Simulation summary

crystal; space group; system; method; E_surf [J m-2]
(101) orthorhombic VAl₂LiN₄ surface; Pmn2₁; -; r2SCAN meta-GGA; 1.8
(201) tetragonal CuBa₂NSe surface; P4/mmm; -; r2SCAN meta-GGA; 0.3
NbZn2Ga; Cmcm; (011) surface; r2SCAN meta-GGA; 1.4
(10-10) Föppl-structure lithium peroxide surface; -; -; r2SCAN+rVV10; 0.8
(401) monoclinic Ti₁₂La₂Ba₉O₃₆ surface; Cm; -; r2SCAN meta-GGA; 1.1
NdBiBr; P4/nmm; (112) surface; r2SCAN+rVV10; 0.5
(001) orthorhombic CrLaOS₂ surface; Pnma; -; r2SCAN meta-GGA; 0.7
(010) monoclinic V₄KO₁₀F surface; Cm; differently terminated; r2SCAN meta-GGA; 0.2